AlGaMn₂Rh₂Ti₂ [#115], neutral Rh(Ti) (site 2 of 2), 32-atom supercell / DFT (r2SCAN) (remark: doubtful: the cells may be in different spin or electronic states, so their differences needn't come from the stated change) / density of states within about 0.4 eV of the Fermi energy 0.745 states/eV per atom / DOS spin polarization near EF -24.83 % / total spin moment ms of the cell 20.86 Bohr magnetons / largest on-site spin moment 3.593 Bohr magnetons
Pb₅S₃SeTe [#44], neutral V(Pb) (site 1 of 5), 30-atom supercell, referenced to the pure elements / r²SCAN+rVV10 / E_f 2.25 eV
CoSi₃Zr (100) [#65], d_slab = 3.8 Å / PBEsol+SOC (remark: doubtful: it includes the strain energy of another functional's geometry) / surface energy γ 2.02 J/m2
RuNi2Cu [P-6m2], (11-20) surface, 6.4 Å film / DFT (PBEsol) / work function Φ 4.71 eV
CdGaSbTe (112̄0) [#160], d_slab = 6.6 Å / r²SCAN+D3(BJ) / electron affinity 4.36 eV
Co7Pt [Fm-3m] / PBEsol+SOC (remark: doubtful: it includes the strain energy of another functional's geometry) / mixing energy relative to Co and Pt in the Fm3̄m structure -5.945 meV/atom
MgPd₄Sb₃Sr₂ [#115], neutral V(Sb) (4-fold site), 30-atom supercell / DFT (PBEsol) / density of states within about 0.4 eV of the Fermi energy 0.507 states/eV per atom
CdHg₄Se₂Te₃ (100) [#119], d_slab = 4.5 Å / hybrid DFT (HSE06) / calculated bandgap energy 1.81 eV
GeSbV₆ [#200], Si(Ge), on 1 of 4 sublattice sites / DFT-LDA / density of states within about 0.4 eV of the Fermi energy 1.183 states/eV per atom
RuB [P-6m2], Ni substituting for Ru, 1 in 18 / hybrid DFT (HSE06) / density of states within about 0.4 eV of the Fermi energy 0.227 states/eV per atom
Ag₄SbSe₄ (110) [#12], d_slab = 11.0 Å / DFT (r2SCAN) / work function Φ 5.53 eV
BaBi₂Li₄ (101̄0) [#166], d_slab = 4.2 Å / DFT (r2SCAN) (remark: doubtful: the cells may differ in a second way, such as a distortion that only some of them made, so their differences needn't come from the stated change) / work function Φ 2.37 eV
Cu₂GaTi [#225] / DFT (r2SCAN) / atomic volume 13.3 Å3/atom
Mg4Sn3 [Immm], (110) surface, 7.9 Å film / DFT (PBEsol) / work function Φ 3.86 eV
strontium hexafluorogermanate (SrGeF₆) [#166], (112̄0) surface, d_slab = 7.1 Å / HSEsol / calculated direct band gap 8.394 eV
La2Sb [I4/mmm], (100) surface, 4.6 Å film / DFT (r2SCAN) / work function Φ 2.73 eV